Formula	Space group	Case	Method	Remark	Substitution energy [eV]
tetragonal HfZr₃Si₄S₄	I4mm	N-on-S substitution (next to 5 Zr), substitution level 1/8	r²SCAN	doubtful	1.87